Calculated properties

Crystal	Space group	System	Functional	QS(Au) [mm/s]	Vzz at the Au nucleus [×10²¹ V/m²]	ηQ(Au)
AuK₄I₃	Cmmm, orthorhombic	197Au nuclear gamma resonance (NGR) spectrum	r²SCAN+rVV10	-0.09	-0.73	0.95
CaCuAuGa2	I-4m2	197Au Mössbauer spectrum	r2SCAN	0.20	1.92	0.00